Q: What does PET-OMAD-S+D3(BJ) (machine-learned potential) give for trigonal PtSnS4 (P-3m1, No. 164) (+2.25% biaxial strain in the (0001) plane, other dimensions held) (remark: doubtful: it relaxed to a cell whose proportions differ from the given one's by over 8%)?
A: The energy relative to the unstrained cell is 13.00 meV/atom and the mean in-plane stress, positive in tension is 4.817 GPa.

Task: estimate the rigid-ion Morse (force field) result for orthorhombic SnSi2O6 (C222, No. 21) (+3% biaxial strain in the (001) plane).
Answer: energy relative to the unstrained cell 8.692 meV/atom and mean in-plane stress, positive in tension 2.748 GPa

Task: estimate the Stillinger-Weber (force field) result for rhombohedral Hg5Se2Te3 (R3m, No. 160) (+2% biaxial strain in the (001) plane).
Answer: energy relative to the unstrained cell 5.678 meV/atom and mean in-plane stress, positive in tension 1.430 GPa

Q: What does PET-OMAD-S (machine-learned potential) give for hexagonal Ti6BSi2 (P-62m, No. 189) (+3% biaxial strain in the (0001) plane)?
A: The energy relative to the unstrained cell is 19.80 meV/atom and the mean in-plane stress, positive in tension is 6.892 GPa.

Task: estimate the GGA-PBEsol result for smithsonite (ZnCO3) (R-3c) (-2.4% uniaxial strain along [0001]).
Answer: energy relative to the unstrained cell 2.299 meV/atom and uniaxial stress, positive in tension -2.942 GPa

Q: What does MACE-MPA-0 (machine-learned potential) give for a 2D sheet of Sn3CuO4 (+6% uniaxial strain in its plane, at right angles to a shortest lattice vector)?
A: The energy relative to the unstrained cell is 22.57 meV/atom and the uniaxial stress, positive in tension is 3.167 N/m.

Q: What does GGA-PBEsol give for monoclinic SbVSe2Te2 (P2/m, No. 10) (+2% biaxial strain in the (100) plane, other dimensions held) (remark: doubtful)?
A: The energy relative to the unstrained cell is 7.554 meV/atom.

Q: What does PET-MAD-S 1.6 (machine-learned potential) give for orthorhombic MoHf3N4 (Pmn2_1, No. 31) (+1.6% uniaxial strain along [001])?
A: The energy relative to the unstrained cell is 3.922 meV/atom and the uniaxial stress, positive in tension is 7.029 GPa.

Task: estimate the GGA-PBE result for Ta2AsP (Imm2) (+1.5% uniaxial strain along [100]).
Answer: energy relative to the unstrained cell 2.608 meV/atom and uniaxial stress, positive in tension 3.432 GPa

Q: What does r²SCAN give for CdZn9 (Amm2) (+1.5% biaxial strain in the (001) plane) (remark: doubtful)?
A: The energy relative to the unstrained cell is 2.513 meV/atom.

Task: estimate the PET-OMat-S (machine-learned potential) result for rhombohedral Al4In3P3As4 (R3m, No. 160) (+0.8% uniaxial strain along [0001]).
Answer: energy relative to the unstrained cell 0.569 meV/atom and uniaxial stress, positive in tension 0.908 GPa

Q: What does GGA-PBEsol give for tetragonal Zr2PbSrO6 (I-42m, No. 121) (+3% uniaxial strain along [100])?
A: The energy relative to the unstrained cell is 6.840 meV/atom and the uniaxial stress, positive in tension is 5.492 GPa.

Q: What does GFN1-xTB (tight binding) give for trigonal SiGe15 (P3m1, No. 156) (+2% biaxial strain in the (0001) plane)?
A: The energy relative to the unstrained cell is 8.106 meV/atom and the mean in-plane stress, positive in tension is 2.574 GPa.

Q: What does PET-OMat-S (machine-learned potential) give for hexagonal WC (P-6m2) (-0.5% biaxial strain in the (0001) plane)?
A: The energy relative to the unstrained cell is 1.377 meV/atom and the mean in-plane stress, positive in tension is -4.218 GPa.

Task: estimate the GGA-PBEsol result for tetragonal TiCuRbN2 (P-4m2, No. 115) (-0.75% uniaxial strain along [001]).
Answer: energy relative to the unstrained cell 0.473 meV/atom

Q: What does MEAM (force field) give for cubic MnCo3 (Pm-3m, No. 221) (+1% biaxial strain in the (001) plane, other dimensions held)?
A: The energy relative to the unstrained cell is 2.811 meV/atom and the mean in-plane stress, positive in tension is 3.939 GPa.